* (010)-oriented monoclinic Cd1 Cu2 Ge1 S1 Se3 surface [Cm], 16.0 Å thick film: DFT-r2SCAN electron affinity 4.65 eV
* (100)-oriented tetragonal Ag2 Ni1 O2 Se2 Sr2 surface [I4/mmm], 5.9 Å thick film: HISS (remark: doubtful) electron affinity 3.34 eV
* Sr2HfTe4 [Pbam], (010) surface, 19.7 Å film: DFT-HSE06 electron affinity 3.43 eV
* monoclinic I6 Lu1 Sb1 [C2], ultrathin sheet, thickness 1 layer: HSE06+D3 electron affinity 3.29 eV
* BaIn2Te4 [P4/nbm], (101) surface, 10.9 Å film: DFT-HSE06 electron affinity 3.87 eV
* trigonal S1 Se1 Sn1 Zn1 [P3m1], ultrathin sheet, 2-layer: DFT-HSE06 (remark: doubtful) electron affinity 3.70 eV
* (001)-oriented orthorhombic Bi1 In1 S3 surface [Pnma], 19.5 Å thick film: DFT-PBEsol electron affinity 4.39 eV
* (100)-oriented orthorhombic Cu1 K2 S4 V1 surface [Fddd], 4.0 Å thick film: DFT-HSE06 electron affinity 3.48 eV
* (010)-oriented orthorhombic I5 In1 Tl4 surface [Immm], 13.7 Å thick film: DFT-HSE06 electron affinity 2.59 eV
* (110)-oriented orthorhombic In1 La1 Po2 surface [Amm2], 9.7 Å thick film: DFT-r2SCAN electron affinity 3.22 eV
* (112̄0)-oriented trigonal As2 B1 Ga1 surface [P3m1], 11.0 Å thick film: DFT-PBEsol electron affinity 4.31 eV
* (100)-oriented orthorhombic Cs1 H2 O2 P1 surface [Pnma], 12.7 Å thick film: DFT-PBEsol electron affinity 0.80 eV